DFT results

crystal & space group & case & functional & result \\
\hline
Mn3Nb6O11 & P-3m1 & at 300 K & r²SCAN+U & median heat-carrier MFP 100 nm; median group velocity v$_{g}$ of the heat carriers 3.5 km s⁻¹; median lifetime of heat-carrying phonons 25 ps \\
Sr3Si2As4 & C2/c & - & r²SCAN+rVV10 & root-mean-square displacement of arsenic atoms along a at 298 K 0.096 Å; rms displacement of As along the b axis at 298 K 0.088 Å; u$_{rms}$,∥c(As, 298 K) 0.091 Å \\